Computed values

We ran DFT (PBE) on ordered Hg0.5Zn0.5S (P3m1) and found that its ΘD (elastic) is 224.2 K.
We ran DFT (PBE) on Hf2AgCd (P4mm) and found that its ΘD (elastic) is 238.2 K.
When RuIn2 (Fddd) is calculated with DFT (PBEsol), the ΘD (elastic) is 293.1 K.
We ran DFT (PBE) on Li2TaNbO6 (R-3) and found that its ΘD (elastic) is 608.2 K.
When MgCdSSe (Pmm2) is calculated with DFT (PBE), the ΘD (elastic) is 234.1 K.
When ordered Sn0.5Si0.5O2 (C222_1) is calculated with DFT (PBE), the ΘD (elastic) is 284.7 K.
We ran r2SCAN meta-GGA on SnO2 (Pbcn) (in the PbO2 lattice) and found that its ΘD (elastic) is 466.0 K. In experiments on unstrained SnO2 (P42/mnm), the Debye temperature is 570 K.
We ran vdW-DF-cx on Ga2AlSb3 (I-4m2) and found that its ΘD (elastic) is 259.3 K.